First-principles data

Y<sub>4</sub>AuAsTe<sub>2</sub> in P2/m by r2SCAN+rVV10 => ρλ product along the least favorable axis 29.8 ×10⁻¹⁶ Ω m²
LaNi<sub>2</sub>Al<sub>9</sub> in P6/mmm by r2SCAN => ρλ product along the least favorable axis 14.8 ×10⁻¹⁶ Ω m²
YSc<sub>3</sub>Se<sub>4</sub> in Cmmm by r2SCAN => ρλ product along the least favorable axis 11.1 ×10⁻¹⁶ Ω m²
Ru5Ga6 in Immm by r2SCAN => ρλ product along the least favorable axis 15.2 ×10⁻¹⁶ Ω m²
ZrMnC in P-62m by r2SCAN => ρλ product along the least favorable axis 42.8 ×10⁻¹⁶ Ω m², transport spin polarization P<sub>t</sub> 4 %
V<sub>2</sub>Pd<sub>3</sub>Pt in Pmm2 by r2SCAN => ρλ product along the least favorable axis 20.5 ×10⁻¹⁶ Ω m²
Ba<sub>2</sub>PtAu<sub>3</sub>Sb<sub>4</sub> in P-4m2 by r2SCAN+rVV10 => ρλ product along the least favorable axis 49.9 ×10⁻¹⁶ Ω m²
Ti4Ta2C3As3 in C2/c by r2SCAN => ρλ product along the least favorable axis 32.0 ×10⁻¹⁶ Ω m²
La<sub>2</sub>ScPt<sub>4</sub>Ge<sub>3</sub> in P-4m2 by r2SCAN => ρλ product along the least favorable axis 25.8 ×10⁻¹⁶ Ω m²
Ca<sub>2</sub>MgPd<sub>5</sub>Zn<sub>2</sub> in P4/mbm by r2SCAN => ρλ product along the least favorable axis 20.1 ×10⁻¹⁶ Ω m²
Mg<sub>2</sub>PtZn<sub>6</sub> in C2/m by r2SCAN => ρλ product along the least favorable axis 19.8 ×10⁻¹⁶ Ω m²
K<sub>3</sub>Ce<sub>2</sub>PaS<sub>6</sub> in C2/m by r2SCAN+rVV10 => ρλ product along the least favorable axis 135 ×10⁻¹⁶ Ω m², transport spin polarization P<sub>t</sub> 83 %
Pd<sub>3</sub>Au<sub>4</sub>Al<sub>4</sub> in Immm by r2SCAN => ρλ product along the least favorable axis 17.2 ×10⁻¹⁶ Ω m²
TiAg<sub>2</sub>Zn<sub>4</sub> in Cmmm by r2SCAN => ρλ product along the least favorable axis 15.5 ×10⁻¹⁶ Ω m², transport spin polarization P<sub>t</sub> -11 %
Y2Ni4ZnGe3 in P-4m2 by r2SCAN => ρλ product along the least favorable axis 21.8 ×10⁻¹⁶ Ω m²
Ca<sub>2</sub>HfRh<sub>5</sub>Si<sub>2</sub> in P4/mbm by r2SCAN => ρλ product along the least favorable axis 56.7 ×10⁻¹⁶ Ω m²
Sc<sub>3</sub>Pt<sub>3</sub>Zn in Cmcm by r2SCAN => ρλ product along the least favorable axis 40.7 ×10⁻¹⁶ Ω m²
Fe6 Ga6 Ho1 in Immm, no. 71 by r2SCAN => ρλ product along the least favorable axis 28.9 ×10⁻¹⁶ Ω m², transport spin polarization P<sub>t</sub> 67 %
MgPt2Zn6 in C2/m by r2SCAN => ρλ product along the least favorable axis 14.8 ×10⁻¹⁶ Ω m²
Mg2PtSn2 in P-1 by r2SCAN => ρλ product along the least favorable axis 27.6 ×10⁻¹⁶ Ω m²
Sc4Ni2Rh in R-3m by r2SCAN => ρλ product along the least favorable axis 18.8 ×10⁻¹⁶ Ω m²
LaMgSn<sub>2</sub> in P4/mmm by r2SCAN => ρλ product along the least favorable axis 15.3 ×10⁻¹⁶ Ω m²
SrZnIn<sub>4</sub> in Cmcm by r2SCAN => ρλ product along the least favorable axis 20.6 ×10⁻¹⁶ Ω m²
La<sub>7</sub>NBr<sub>12</sub> in R-3 by r2SCAN+rVV10 => ρλ product along the least favorable axis 217 ×10⁻¹⁶ Ω m², transport spin polarization P<sub>t</sub> -88 %